DFT results

CsCuMo$_{3}$O$_{10}$ (space group P2$_{1}$/m, no. 11); HSE; volume per atom: 15.2 Å3/atom